Computed values

| Formula | Symmetry | Functional | Remark | Result |
|---|---|---|---|---|
| BaCdGaGe2 | I-4m2 | PET-MAD-S 1.6 (machine-learned potential) | doubtful: it relaxed to a cell whose proportions differ from the given one's by over 8% | Voigt–Reuss–Hill shear modulus 14.40 GPa; VRH Young's modulus 39.33 GPa; second-order elastic constant C11 62.58 GPa; second-order elastic constant C12 38.91 GPa; second-order elastic constant C13 44.44 GPa; second-order elastic constant C33 57.95 GPa |
| Zn5SSe3Te | R3m, no. 160 | PET-MAD-S 1.6 (machine-learned potential) | - | Voigt–Reuss–Hill shear modulus 29.72 GPa; VRH Young's modulus 76.48 GPa; second-order elastic constant C11 105.0 GPa; second-order elastic constant C12 39.37 GPa; second-order elastic constant C13 33.52 GPa; second-order elastic constant C33 114.4 GPa |
| Li2ScRhO4 | P2/m | SevenNet-l3i5 (machine-learned potential) | - | Voigt–Reuss–Hill shear modulus 40.98 GPa; VRH Young's modulus 109.3 GPa; Poisson's ratio (Hill) 0.334; aggregate compressional wave velocity VP 5.904 km s⁻¹; transverse sound velocity vt of the polycrystalline aggregate 2.949 km s⁻¹; θD from elastic constants 458.0 K |
| KNaSbH | P3m1, no. 156 | MACE-MPA-0 (machine-learned potential) | - | Voigt–Reuss–Hill shear modulus 7.36 GPa; VRH Young's modulus 19.42 GPa; second-order elastic constant C11 28.71 GPa; second-order elastic constant C12 11.98 GPa; second-order elastic constant C13 8.98 GPa; second-order elastic constant C33 46.62 GPa |
| Ti2VAu | Ama2 | PET-OMAD-S (machine-learned potential) | - | Voigt–Reuss–Hill shear modulus 77.67 GPa; VRH Young's modulus 199.5 GPa; Poisson's ratio (Hill) 0.284; aggregate compressional wave velocity VP 5.247 km s⁻¹; transverse sound velocity vt of the polycrystalline aggregate 2.880 km s⁻¹; θD from elastic constants 385.6 K |
| LiMgSb (lithium magnesium antimonide) | P63mc, no. 186 | PET-OMat-S (machine-learned potential) | - | Voigt–Reuss–Hill shear modulus 16.40 GPa; VRH Young's modulus 41.61 GPa; second-order elastic constant C11 65.54 GPa; second-order elastic constant C12 28.31 GPa; second-order elastic constant C13 13.68 GPa; second-order elastic constant C33 40.30 GPa |
| BaSr2As2 | P-3m1 | PBEsol | - | Voigt–Reuss–Hill shear modulus 14.71 GPa; VRH Young's modulus 38.00 GPa; second-order elastic constant C11 59.84 GPa; second-order elastic constant C12 28.91 GPa; second-order elastic constant C13 26.61 GPa |
| ScSeCl | Pmmn | SevenNet-l3i5+D3(BJ) (machine-learned potential) | - | Voigt–Reuss–Hill shear modulus 17.35 GPa; VRH Young's modulus 44.73 GPa; Poisson's ratio (Hill) 0.289 |
| Sn2ZnN | C2/m | PET-MAD-S 1.6 (machine-learned potential) | - | Voigt–Reuss–Hill shear modulus 17.05 GPa; VRH Young's modulus 47.09 GPa; Poisson's ratio (Hill) 0.381; aggregate compressional wave velocity VP 3.485 km s⁻¹; transverse sound velocity vt of the polycrystalline aggregate 1.527 km s⁻¹; θD from elastic constants 195.9 K |
| Pd6Cu2AgZn3 | P-1 | PET-MAD-S 1.6 (machine-learned potential) | - | Voigt–Reuss–Hill shear modulus 45.24 GPa; VRH Young's modulus 122.2 GPa; Γ-point frequency of the computational cell's topmost phonon branch 237.8 1/cm; ΔE_mix vs. C2/m Pd2CuZn and C2/m Pd2AgZn 6.346 meV atom⁻¹; Poisson's ratio (Hill) 0.351; aggregate compressional wave velocity VP 4.347 km s⁻¹ |
| Sr3S2Se | P-3m1 | PET-MAD-S 1.6 (machine-learned potential) | - | Voigt–Reuss–Hill shear modulus 32.73 GPa; VRH Young's modulus 80.62 GPa; second-order elastic constant C11 91.74 GPa; second-order elastic constant C12 25.84 GPa; second-order elastic constant C13 32.98 GPa; second-order elastic constant C33 83.35 GPa |
| Ir-Pd compound IrPd | P4/mmm, no. 123 | PET-OMat-S (machine-learned potential) | - | Voigt–Reuss–Hill shear modulus 117.4 GPa; VRH Young's modulus 304.4 GPa; second-order elastic constant C11 411.3 GPa; second-order elastic constant C12 152.8 GPa; second-order elastic constant C13 196.8 GPa; second-order elastic constant C33 331.8 GPa |